Computed values

formula  symmetry  method  remark  result
Zr2WVS8  Pmm2, no. 25  SevenNet-0 (machine-learned potential)  doubtful: it includes the strain energy of another functional's geometry  energy of formation -1.05 eV per atom
RbGdSeS  P2/m, no. 10  LDA+U+SOC  -  net moment 1.74 μB per atom